| compound | system | theory | remark | lg(r_net / s⁻¹) per site, competing pathways excluded, T = 150 °C | lg(r_net / s⁻¹) per site, competing pathways excluded, T = 250 °C | lg(r_net / s⁻¹) per site, competing pathways excluded, T = 350 °C |
|---|---|---|---|---|---|---|
| bare Cu(111) | reaction [C6H13S]* + Ru(tmm)(CO)3 → [C6H13S]Ru(tmm)(CO)2* + CO (Ru(tmm)(CO)3 = tricarbonyl(trimethylenemethane)ruthenium) at a full inhibitor layer of hexanethiol (bound by HexSH → C6H13S* + ½ H2; 6.1 per nm²), less one molecule per cell,, 1.48 nm² cell, gas at 10 Pa | transition-state theory on rev-vdW-DF2//r2SCAN+rVV10 | not checked against measurements; a structure isn't fully relaxed; from a constrained structure, not a true saddle; the final products' energy is unknown; with estimated vibrations | -37.7 | -30.6 | -25.8 |
| methylated amorphous SiO2 (a model of SiOCH), with 2.8 Si-CH3 and 1.4 OH per nm² | reaction O-[C4H12NSi]* + CoCp2 → O-Co(C5H5)* + [C4H12NSi]C5H5 (CoCp2 = bis(cyclopentadienyl)cobalt) at a full inhibitor layer of bis(dimethylamino)dimethylsilane (bound by SiMe2(NMe2)2 + H* → SiC4H12N* + C2H7N; 0.7 per nm²), 1.45 nm² cell, gas at 10 Pa | transition-state theory on HSE06-D3(BJ)//r2SCAN+rVV10 | not checked against measurements; from a constrained structure, not a true saddle; its electronic state is in doubt; one patch of a glass that a learned potential made; the final products' energy is unknown; the slab may have a lower form; with estimated vibrations | -46.8 | -37.9 | -31.8 |
| non-crystalline Si3N4 with 4.3 surface NH2 and 4.3 surface NH per square nanometer | reaction Ru(tmm)(CO)3 → Ru(tmm)(CO)2* + CO (Ru(tmm)(CO)3 = tricarbonyl(trimethylenemethane)ruthenium) at a full inhibitor layer of benzoic acid (bound by PhCOOH + NH2* → C7H5O2* + NH3; 4.3 per nm²), cell footprint 1.16 nm², gas pressure set to 10 Pa | transition-state theory on r2SCAN+rVV10 | not checked against measurements; from a constrained structure, not a true saddle; its edge-sharing tetrahedra may be unusually reactive; one patch of a glass that a learned potential made; the final products' energy is unknown; the slab has a lower form; with estimated vibrations | -55.4 | -44.8 | -37.6 |
| clean W(110) | reaction Mo(NtBu)2(NMe2)2 → Mo(NtBu)(NMe2)2* + NtBu* (Mo(NtBu)2(NMe2)2 = bis(tert-butylimido)bis(dimethylamido)molybdenum) at a full inhibitor layer of butylphosphonic acid (bound by BuPO3H2 → PC4H10O3* + ½ H2; 5.4 per nm²), cell footprint 1.48 nm², gas pressure set to 10 Pa | transition-state theory on rev-vdW-DF2//r2SCAN+rVV10 | not checked against measurements; a structure isn't fully relaxed; a surface atom is drawn up, over an unknown barrier; from a constrained structure, not a true saddle; its electronic state is in doubt; the final products' energy is unknown; the inhibitors move aside, over an unknown barrier; the top may be a constrained point on the way into the layer; with estimated vibrations | -131.4 | -107.6 | -91.3 |